DFT (r2SCAN) predicts that Ca2MnPt2 [#71] has a net spin moment of 0.0 Bohr magnetons per atom. DFT (r2SCAN) predicts that strontium zinc niobate [#164] has a net spin moment of 0.0 Bohr magnetons per atom. r2SCAN+D4 predicts that P4O7Se [#2] has a net spin moment of 0.0 Bohr magnetons per atom. DFT (r2SCAN) predicts that 2H-aluminum nitride has a net spin moment of 0.0 Bohr magnetons per atom. DFT (r2SCAN) predicts that Ca2In [#62] has a net spin moment of 0.0 Bohr magnetons per atom. r2SCAN+D4 predicts that C7H7N2SBr [#15] has a net spin moment of 0.0 Bohr magnetons per atom. DFT (r2SCAN) predicts that Ca2Pt2Ge [#15] has a net spin moment of 0.0 Bohr magnetons per atom. r2SCAN+rVV10 predicts that α-gallium germanium telluride has a net spin moment of 0.0 Bohr magnetons per atom. r2SCAN+rVV10 gives Zn3MnS4 [#121] a net spin moment of 0.0 Bohr magnetons per atom. r2SCAN+rVV10 predicts that SiAs4S8 [#216] has a net spin moment of 0.0 Bohr magnetons per atom. DFT (r2SCAN) predicts that Ti4SiC3 MAX phase has a net spin moment of 0.0 Bohr magnetons per atom. r2SCAN+U predicts that RbFeIO6 [#149] (remark: the magnetic order is undecided) has a net spin moment of 0.4 Bohr magnetons per atom. DFT (r2SCAN) predicts that ZrMn6GaGe5 [#187] has a net spin moment of 0.0 Bohr magnetons per atom. r2SCAN+rVV10 gives CuTaS3 [Pnma] a net spin moment of 0.0 Bohr magnetons per atom. DFT (r2SCAN) gives PbTi2O6 [#12] a net spin moment of 0.0 Bohr magnetons per atom. DFT (r2SCAN) gives RbYMnWO6 [#4] a net spin moment of 0.0 Bohr magnetons per atom. DFT (r2SCAN) predicts that Ba2CoNi4Si4 [C2/m] (remark: the magnetic order is undecided) has a net spin moment of 0.0 Bohr magnetons per atom. DFT (r2SCAN) predicts that HfVTc [#74] has a net spin moment of 0.0 Bohr magnetons per atom. r2SCAN+U predicts that Mg2V4O9 [#15] has a net spin moment of 0.0 Bohr magnetons per atom. r2SCAN+rVV10 gives SnSb2Te3 [P-3m1] a net spin moment of 0.0 Bohr magnetons per atom. vdW-DF-cx gives Al2Sb2Te5 [#164] a net spin moment of 0.0 Bohr magnetons per atom. r2SCAN+rVV10 predicts that Li2AgSb [F-43m] has a net spin moment of 0.0 Bohr magnetons per atom. DFT (r2SCAN) predicts that Zr3ZnO [#63] has a net spin moment of 0.0 Bohr magnetons per atom. DFT (r2SCAN) gives spinel Cu2GeO4 [#141] a net spin moment of 0.0 Bohr magnetons per atom.